Computed values

Task: estimate the SevenNet-0 (machine-learned potential) result for the point defect Sr_i^0 in Sr5Ag3 in Fmmm (32-atom cell, Sr-rich).
Answer: E_f 1.26 eV

Task: estimate the r²SCAN result for a neutral As interstitial in InGa2Al3As6 in Pmm2 (24-atom cell, from the pure elements).
Answer: E_f 3.23 eV

Task: estimate the GGA-PBEsol result for a neutral Re interstitial in Re2SeTe3 in P-1 (36-atom cell, from the pure elements) (remark: doubtful: it includes the strain energy of another functional's geometry).
Answer: E_f 4.62 eV

Q: What does PET-OMat-S (machine-learned potential) give for the point defect Va_Cu^0 (site 2 of 2) in MgAgCu2 in I-4m2 (32-atom cell, from the pure elements)?
A: The E_f is 0.58 eV.

Task: estimate the PET-OMat-S (machine-learned potential) result for the point defect Va_Sb^0 (8-fold site) in RbMg4Sb3 in R-3m (32-atom cell, from the pure elements).
Answer: E_f 2.59 eV

Q: What does PBEsol+D3(BJ) give for the point defect Va_Sb^0 in HSbS2 in P-1 (32-atom cell, from the pure elements) (remark: doubtful: it includes the strain energy of another functional's geometry)?
A: The E_f is 3.19 eV.

Q: What does PET-OMat-S (machine-learned potential) give for the point defect Si_Mn^0 (site 2 of 4) in Mn13Si3 in Pm-3m (32-atom cell, Si-rich)?
A: The E_f is -2.10 eV.

Task: estimate the GGA-PBEsol result for the point defect Hf_Te^0 in HfTe in P-6m2 (36-atom cell, Te-rich).
Answer: E_f 6.07 eV

Task: estimate the HSE result for the point defect Va_V^0 in Hf2NbVN4 in Cm (32-atom cell, from the pure elements) (remark: doubtful: it includes the strain energy of another functional's geometry).
Answer: E_f 0.95 eV

Q: What does SevenNet-0 (machine-learned potential) give for the point defect Va_Al^0 (site 2 of 3) in ordered In0.4Al0.6P in Cm (30-atom cell, from the pure elements)?
A: The E_f is 3.85 eV.

Task: estimate the r²SCAN result for a neutral Si vacancy in ScCu2Si2 in I4/mmm (25-atom cell, from the pure elements).
Answer: E_f 1.95 eV

Q: What does PET-OMat-S (machine-learned potential) give for the point defect Va_Mg^0 in BaMgAuZn in R3m (32-atom cell, from the pure elements)?
A: The E_f is 0.69 eV.

Q: What does DFT-LDA give for a neutral Ge vacancy (next to 1 Ge, 1 Si and 2 Sn) in Sn3Ge3Si4 in Cm (30-atom cell, from the pure elements) (remark: doubtful: it includes the strain energy of another functional's geometry)?
A: The E_f is 2.06 eV.

Q: What does r2SCAN+SOC give for the point defect Va_Sn^0 (site 1 of 3) in Rh6BSn4 in P63/mmc (44-atom cell, from the pure elements) (remark: doubtful: it includes the strain energy of another functional's geometry)?
A: The E_f is 3.52 eV.

Q: What does HSE give for a neutral Mo-on-Cu antisite in Cu2MoTe4 in I-4 (35-atom cell, from the pure elements) (remark: doubtful: it includes the strain energy of another functional's geometry)?
A: The E_f is 1.02 eV.

Task: estimate the r2SCAN+D4 result for the point defect Ga_In^0 in CdInGaSe2Te2 in C2 (35-atom cell, from the pure elements).
Answer: E_f 0.11 eV

Q: What does GGA-PBEsol give for the point defect C_i^0 in LaIrCoP2 in I-4m2 (25-atom cell, from the pure elements)?
A: The E_f is 0.55 eV.

Task: estimate the r²SCAN result for a neutral Ni vacancy in PdNiCuIn2 in P3m1 (30-atom cell, from the pure elements).
Answer: E_f -0.06 eV

Task: estimate the r²SCAN result for the point defect H_i^0 in SnGe6Se3Te4 in Cm (56-atom cell, from the pure elements).
Answer: E_f 1.08 eV

Task: estimate the r2SCAN+SOC result for the point defect Va_Ge^0 in ScRu2Ge2 in I4/mmm (25-atom cell, from the pure elements) (remark: doubtful: the cell, or its vacuum, may be too small for this result).
Answer: E_f 2.66 eV

Q: What does HSE give for the point defect Va_Te^0 in Cd3STe2 in Imm2 (30-atom cell, from the pure elements) (remark: doubtful: it includes the strain energy of another functional's geometry)?
A: The E_f is 2.68 eV.

Task: estimate the MS-B86bl result for the point defect Ba_i^0 in Ba4SrSn3O12 in Im-3m (40-atom cell, from the pure elements) (remark: doubtful: it includes the strain energy of another functional's geometry).
Answer: E_f 0.64 eV

Task: estimate the PET-OMat-S+D3(BJ) (machine-learned potential) result for the point defect C_i^0 in CuN3C3H4Cl in P-1 (24-atom cell, from the pure elements).
Answer: E_f 3.50 eV

Task: estimate the HSE result for the point defect Va_Nb^0 in K3TiNb2O9 in P-3m1 (30-atom cell, from the pure elements) (remark: doubtful: it includes the strain energy of another functional's geometry).
Answer: E_f 17.86 eV